- BaNa2Sn (Fm-3m): r²SCAN atomic volume 30.7 Å³/atom
- F2Ge (Pnma): HSE computed smallest direct band-gap energy E_g,dir 5.72 eV